DFT results

[RPBE] cubic Co(111) surface (Fm-3m), d_slab = 15.9 Å (remark: doubtful): average DOS within approximately ±0.2 eV of the Fermi level = 2.417 states/eV per atom
[revPBE] orthorhombic NiPdCoMn(110) surface (Pmm2), d_slab = 6.4 Å: average DOS within approximately ±0.2 eV of the Fermi level = 0.880 states/eV per atom, near-EF spin polarization = -66.98 %, max. atomic spin moment ms = 3.978 μB
[DFT (r2SCAN)] Hg2Na, slab cut parallel to the (10-10) plane, approximately 14 Å thick: average DOS within approximately ±0.2 eV of the Fermi level = 0.395 states/eV per atom
[DFT-PBE] orthorhombic RuWO4(100) surface (Cmmm), d_slab = 6.8 Å: average DOS within approximately ±0.2 eV of the Fermi level = 0.628 states/eV per atom
[DFT-PBE] rhombohedral PtCoSi4(11-20) surface (R-3m), d_slab = 3.9 Å: average DOS within approximately ±0.2 eV of the Fermi level = 0.489 states/eV per atom
[DFT-PBEsol] LiBe2PbGe (P4/nmm), (100) surface, 5.9 Å film (remark: doubtful): average DOS within approximately ±0.2 eV of the Fermi level = 0.322 states/eV per atom
[PBE+D3(BJ)] monoclinic TaAlTe4 (P2/m), freestanding sheet, 2-layer (remark: doubtful: the k-mesh, or the interpolation on it, may be too coarse): average DOS within approximately ±0.2 eV of the Fermi level = 0.265 states/eV per atom
[DFT-PBE] NiCoSi2, slab cut parallel to the (110) plane, film thickness ca. 9 Å, Miller indices {110} in the underlying tetragonal lattice, Au substitution at the outermost Co positions: average DOS within approximately ±0.2 eV of the Fermi level = 0.281 states/eV per atom
[RPBE] tetragonal Al2CuRh(110) surface (P4/mmm), d_slab = 6.3 Å: average DOS within approximately ±0.2 eV of the Fermi level = 0.444 states/eV per atom
[DFT (LDA)] TiRu, slab cut parallel to the (110) plane, around 9 angstroms thick, outermost ruthenium swapped out for nickel: average DOS within approximately ±0.2 eV of the Fermi level = 0.711 states/eV per atom
[WC] tetragonal BiLi (P4/mmm) (remark: doubtful): average DOS within approximately ±0.2 eV of the Fermi level = 0.321 states/eV per atom
[DFT (LDA)] FeB-type TiSi(100) surface (Pnma), d_slab = 16.3 Å: average DOS within approximately ±0.2 eV of the Fermi level = 0.533 states/eV per atom
[WC] MoTe2 (P21/m), sheet, 1 layer: average DOS within approximately ±0.2 eV of the Fermi level = 0.260 states/eV per atom
[DFT-PBEsol] TaW (Cmmm): average DOS within approximately ±0.2 eV of the Fermi level = 0.677 states/eV per atom, average Fermi velocity = 6.961 10⁵ m/s
[WC] cubic Ni(111) surface (Fm-3m), d_slab = 8.1 Å: average DOS within approximately ±0.2 eV of the Fermi level = 1.735 states/eV per atom, near-EF spin polarization = -80.12 %, max. atomic spin moment ms = 0.720 μB
[rVV10] monoclinic Sn2Pb2S3Se3 (C2/m): average DOS within approximately ±0.2 eV of the Fermi level = 0.454 states/eV per atom